Simulation summary

Co2GeO3 in P-1 by DFT-HSE06 → calculated VBM–CBM gap 2.63 eV
BaTaTeO6 in P-31c by DFT-r2SCAN → electronic DOS at the Fermi energy 0.26 per eV per atom
skutterudite CeRu4Sb12 by DFT-r2SCAN → maximum spin moment within an atomic sphere 1.05 μ_B
Ca2In3Ge2 in Cmmm by DFT-r2SCAN → elastic stiffness constant C44 14.6 GPa, elastic stiffness constant C55 30.9 GPa, elastic stiffness constant C66 8.9 GPa
ScTa2Al4 in I4/mmm by DFT-r2SCAN → bulk modulus B0 132 GPa
Rb2KUF6 in P2_1/c by r2SCAN+U → electron DOS effective mass 0.34 m_e, effective density of states in the conduction band at 300 K 4.9e+18 per cm³, energy offset of the next same-spin conduction band 1.64 eV, energy separation to the opposite-spin conduction band minimum 0.11 eV, m*_DOS,h 45 m_e, effective valence band density of states (300 K) 7.5e+21 per cm³
ZnP4 in P4_12_12 by DFT-r2SCAN → mean Bader charge on zinc atoms 0.77 e, mean Bader charge on phosphorus atoms -0.19 e
Fe3Rh4 in I4/mmm by DFT-r2SCAN → Fe 3d projected DOS at the Fermi level (states/eV per Fe atom) 0.30, Rh 4d projected DOS at the Fermi level (states/eV per Rh atom) 0.52
Ba2CdUS6 in C2/m by r2SCAN+rVV10 → energy above the ground-state hull 17 meV atom⁻¹, cohesive energy Ec 4.75 eV atom⁻¹, mass per unit volume 5.21 g/cc, formation energy with SOC -1.743 eV atom⁻¹
C15H10CsNO5 in P2_1 by r2SCAN+rVV10 → magnitude of the N quadrupole coupling constant 3.30 MHz, frequency of the uppermost N NQR line 2.50 MHz
La2Pt4Ga3P in P-4m2 by DFT-r2SCAN → electronic DOS at the Fermi energy 0.55 per eV per atom
Ti3Ru2Au in P4/mmm by DFT-r2SCAN → Fermi-level DOS including spin-orbit effects 0.67 per eV per atom
K2CaUTe4 in P2/m by r2SCAN+rVV10 → effective mass of electrons at an angle of 17° to the crystallographic c axis 4.4 m_e, me* at 17° from the (100) plane normal 7.8 m_e, b-axis electron effective mass 7.8 m_e
AgGeSeS2 in C2/m by r2SCAN+rVV10 → elastic stiffness constant C46 4.2 GPa
MgZrGa in I4/mmm by DFT-r2SCAN → n(Zr 4d) per atom summed over filled states 3.1, mean energy of the filled zirconium 4d states measured from the Fermi level -1.45 eV, n(Ga 4s) per atom summed over filled states 1.3, mean energy of the filled gallium 4s states measured from the Fermi level -6.37 eV, n(Ga 4p) per atom summed over filled states 2.9, mean energy of the filled gallium 4p states measured from the Fermi level -2.01 eV
HfTiMnCo in P4mm by DFT-r2SCAN → magnitude of the Ti quadrupole coupling constant 5.45 MHz, frequency of the uppermost Ti NQR line 1.17 MHz, principal EFG component Vzz at the Mn site 1.98 ×10²¹ V/m², EFG asymmetry (Mn) 0.00, magnitude of the Mn quadrupole coupling constant 15.8 MHz, frequency of the uppermost Mn NQR line 4.73 MHz